We ran r2SCAN+rVV10 on amorphous SiZrOx (Si:Zr = 76:24) (remark: a learned potential made the glass; the cells have voids; this method failed its lab check; its conductivities tend to be low) and found that its harmonic Allen-Feldman heat conductivity at room temperature is 0.744 W/mK and its thermal diffusivity at room temperature is 0.418 mm²/s.
We ran r2SCAN+rVV10 on amorphous Al0.55Si0.4B0.05O1.7 (remark: a learned potential made the glass; this method failed its lab check; its conductivities tend to be low) and found that its harmonic Allen-Feldman heat conductivity at room temperature is 1.03 W/mK and its thermal diffusivity at room temperature is 0.506 mm²/s.
When amorphous Si86Ca14 oxynitride with 59% N is calculated with r2SCAN+rVV10 (remark: a learned potential made the glass; this method failed its lab check; its conductivities tend to be low), the harmonic Allen-Feldman heat conductivity at room temperature is 1.07 W/mK and the thermal diffusivity at room temperature is 0.544 mm²/s.
We ran r2SCAN+rVV10 on amorphous C56Si26H18 at 2.434 g/cm³ (remark: a learned potential made the glass; this method failed its lab check; its conductivities tend to be low) and found that its harmonic Allen-Feldman heat conductivity at room temperature is 1.00 W/mK and its thermal diffusivity at room temperature is 0.511 mm²/s.
When amorphous Al0.82Zr0.13Ta0.05Ox is calculated with r2SCAN+rVV10 (remark: a learned potential made the glass; this method failed its lab check; its conductivities tend to be low), the harmonic Allen-Feldman heat conductivity at room temperature is 1.27 W/mK and the thermal diffusivity at room temperature is 0.507 mm²/s.
When amorphous Ge0.45Te0.39Se0.16 is calculated with r2SCAN+rVV10 (remark: a learned potential made the glass; this method failed its lab check; its conductivities tend to be low), the harmonic Allen-Feldman heat conductivity at room temperature is 0.162 W/mK and the thermal diffusivity at room temperature is 0.121 mm²/s.
We ran r2SCAN+rVV10 on amorphous S0.61Ge0.21Te0.18 (remark: a learned potential made the glass; this method failed its lab check; its conductivities tend to be low) and found that its harmonic Allen-Feldman heat conductivity at room temperature is 0.154 W/mK and its thermal diffusivity at room temperature is 0.121 mm²/s.
When Si0.46C0.47H0.07 glass (ρ = 2.418 g/cm³) is calculated with r2SCAN+rVV10 (remark: a learned potential made the glass; the glass is under strong stress; this method failed its lab check; its conductivities tend to be low), the harmonic Allen-Feldman heat conductivity at room temperature is 1.11 W/mK and the thermal diffusivity at room temperature is 0.581 mm²/s.
We ran r2SCAN+rVV10 on amorphous silicon oxynitride (SiO0.24N1.173) (remark: a learned potential made the glass; this method failed its lab check; its conductivities tend to be low) and found that its harmonic Allen-Feldman heat conductivity at room temperature is 1.34 W/mK and its thermal diffusivity at room temperature is 0.661 mm²/s.
When amorphous Al0.44Ti0.33Si0.17La0.06O1.75 is calculated with r2SCAN+rVV10 (remark: a learned potential made the glass; this method failed its lab check; its conductivities tend to be low), the harmonic Allen-Feldman heat conductivity at room temperature is 1.09 W/mK and the thermal diffusivity at room temperature is 0.461 mm²/s.
We ran r2SCAN+rVV10 on amorphous silicon zirconium aluminum calcium oxynitride (Si0.67Zr0.17Al0.09Ca0.07O1.191N0.463) (remark: a learned potential made the glass; this method failed its lab check; its conductivities tend to be low) and found that its harmonic Allen-Feldman heat conductivity at room temperature is 0.894 W/mK and its thermal diffusivity at room temperature is 0.440 mm²/s.
We ran r2SCAN+rVV10 on amorphous silicon strontium oxynitride (Si0.91Sr0.09O0.588N0.882) (remark: a learned potential made the glass; this method failed its lab check; its conductivities tend to be low) and found that its harmonic Allen-Feldman heat conductivity at room temperature is 1.02 W/mK and its thermal diffusivity at room temperature is 0.534 mm²/s.
When amorphous Al0.62La0.29Si0.09O1.55 is calculated with r2SCAN+rVV10 (remark: a learned potential made the glass; this method failed its lab check; its conductivities tend to be low), the harmonic Allen-Feldman heat conductivity at room temperature is 0.894 W/mK and the thermal diffusivity at room temperature is 0.409 mm²/s.
We ran r2SCAN+rVV10 on amorphous In0.85Mg0.15Ox (remark: a learned potential made the glass; this method failed its lab check; its conductivities tend to be low) and found that its harmonic Allen-Feldman heat conductivity at room temperature is 0.766 W/mK and its thermal diffusivity at room temperature is 0.309 mm²/s.
We ran r2SCAN+rVV10 on amorphous As37Ge31S32 (remark: a learned potential made the glass; this method failed its lab check; its conductivities tend to be low) and found that its harmonic Allen-Feldman heat conductivity at room temperature is 0.210 W/mK and its thermal diffusivity at room temperature is 0.138 mm²/s.
When amorphous Pb0.5Zr0.5O1.5 is calculated with r2SCAN+rVV10 (remark: a learned potential made the glass; this method failed its lab check; its conductivities tend to be low), the harmonic Allen-Feldman heat conductivity at room temperature is 0.529 W/mK and the thermal diffusivity at room temperature is 0.263 mm²/s.
We ran r2SCAN+rVV10 on amorphous Si0.47Te0.27Se0.26 (remark: a learned potential made the glass; this method failed its lab check; its conductivities tend to be low) and found that its harmonic Allen-Feldman heat conductivity at room temperature is 0.155 W/mK and its thermal diffusivity at room temperature is 0.128 mm²/s.
We ran r2SCAN+rVV10 on amorphous aluminum-silicon-oxygen (25 at.% Al, 12.5 at.% Si and 62.5 at.% O) (remark: a learned potential made the glass; this method failed its lab check; its conductivities tend to be low) and found that its harmonic Allen-Feldman heat conductivity at room temperature is 1.27 W/mK and its thermal diffusivity at room temperature is 0.559 mm²/s.
We ran r2SCAN+rVV10 on amorphous Si0.71P0.15Zr0.14O2.08 (remark: a learned potential made the glass; this method failed its lab check; its conductivities tend to be low) and found that its harmonic Allen-Feldman heat conductivity at room temperature is 0.800 W/mK and its thermal diffusivity at room temperature is 0.452 mm²/s.
We ran r2SCAN+rVV10 on amorphous B67Ca33 oxide (remark: a learned potential made the glass; this method failed its lab check; its conductivities tend to be low) and found that its harmonic Allen-Feldman heat conductivity at room temperature is 0.739 W/mK and its thermal diffusivity at room temperature is 0.350 mm²/s.
When amorphous Si57Mg43 oxide is calculated with r2SCAN+rVV10 (remark: a learned potential made the glass; this method failed its lab check; its conductivities tend to be low), the harmonic Allen-Feldman heat conductivity at room temperature is 1.04 W/mK and the thermal diffusivity at room temperature is 0.491 mm²/s.
When amorphous Al0.7Nb0.24La0.06O1.74 is calculated with r2SCAN+rVV10 (remark: a learned potential made the glass; this method failed its lab check; its conductivities tend to be low), the harmonic Allen-Feldman heat conductivity at room temperature is 1.05 W/mK and the thermal diffusivity at room temperature is 0.448 mm²/s.
We ran r2SCAN+rVV10 on amorphous Sn54Zn46 oxide (remark: a learned potential made the glass; this method failed its lab check; its conductivities tend to be low) and found that its harmonic Allen-Feldman heat conductivity at room temperature is 0.829 W/mK and its thermal diffusivity at room temperature is 0.320 mm²/s.
We ran r2SCAN+rVV10 on amorphous silicon oxynitride (SiO1.106N0.596) (remark: a learned potential made the glass; this method failed its lab check; its conductivities tend to be low) and found that its harmonic Allen-Feldman heat conductivity at room temperature is 1.03 W/mK and its thermal diffusivity at room temperature is 0.560 mm²/s.
When amorphous Sb14Se64Te13S9 is calculated with r2SCAN+rVV10 (remark: a learned potential made the glass; this method failed its lab check; its conductivities tend to be low), the harmonic Allen-Feldman heat conductivity at room temperature is 0.140 W/mK and the thermal diffusivity at room temperature is 0.110 mm²/s.
When amorphous C63B20N17 at 2.877 g/cm³ is calculated with r2SCAN+rVV10 (remark: a learned potential made the glass; this method failed its lab check; its conductivities tend to be low), the harmonic Allen-Feldman heat conductivity at room temperature is 1.99 W/mK and the thermal diffusivity at room temperature is 0.912 mm²/s.
When amorphous S0.48Si0.24Ge0.22Te0.06 is calculated with r2SCAN+rVV10 (remark: a learned potential made the glass; this method failed its lab check; its conductivities tend to be low), the harmonic Allen-Feldman heat conductivity at room temperature is 0.208 W/mK and the thermal diffusivity at room temperature is 0.158 mm²/s.
We ran r2SCAN+rVV10 on amorphous Te0.55Ge0.25Sb0.2 (remark: a learned potential made the glass; this method failed its lab check; its conductivities tend to be low) and found that its harmonic Allen-Feldman heat conductivity at room temperature is 0.155 W/mK and its thermal diffusivity at room temperature is 0.127 mm²/s.
We ran r2SCAN+rVV10 on amorphous Ti0.48Ta0.25Nb0.07Te0.2O2.16 (remark: a learned potential made the glass; this method failed its lab check; its conductivities tend to be low) and found that its harmonic Allen-Feldman heat conductivity at room temperature is 0.776 W/mK and its thermal diffusivity at room temperature is 0.333 mm²/s.
When amorphous hafnium strontium oxynitride (Hf0.62Sr0.38O1.178N0.295) is calculated with r2SCAN+rVV10 (remark: a learned potential made the glass; this method failed its lab check; its conductivities tend to be low), the harmonic Allen-Feldman heat conductivity at room temperature is 0.667 W/mK and the thermal diffusivity at room temperature is 0.304 mm²/s.
When amorphous hafnium zirconium oxynitride (Hf0.79Zr0.21O1.797N0.135) is calculated with r2SCAN+rVV10 (remark: a learned potential made the glass; this method failed its lab check; its conductivities tend to be low), the harmonic Allen-Feldman heat conductivity at room temperature is 0.868 W/mK and the thermal diffusivity at room temperature is 0.343 mm²/s.
When amorphous Al0.66Si0.34O1.67 is calculated with r2SCAN+rVV10 (remark: a learned potential made the glass; this method failed its lab check; its conductivities tend to be low), the harmonic Allen-Feldman heat conductivity at room temperature is 1.20 W/mK and the thermal diffusivity at room temperature is 0.541 mm²/s.